Simulation summary

With RPBE, we obtain for Au grain-boundary diffusion in fcc Rh along the Σ5 (210)[001] symmetric tilt boundary (remark: the same calculation in r2SCAN missed its lab check) a migration barrier of the pair of substitutional Au and a vacancy on Rh sites (along [001]) of 1.43 eV, a migration barrier of the pair of substitutional Au and a vacancy on Rh sites (along [1-20]) of 1.58 eV, a migration barrier of the Au interstitial or interstitialcy (along [001]) of 1.36 eV and a migration barrier of the Au interstitial or interstitialcy (along [1-20]) of 1.88 eV.